Simulation summary

According to r2SCAN meta-GGA, Co2 H1 Rh1 Ta1 (#123) has a V/N of 10.6 Å^3/atom. According to r2SCAN+rVV10, ordered Cs3OI0.5Br0.5 (#187) has a V/N of 37.5 Å^3/atom.